Simulation summary

O2 on clean Ag(111) (coverage 0.87 per nm², intact) was studied in vdW-DF2, where its min. d(O–Ag), adsorbate O to surface Ag equals 2.44 Å.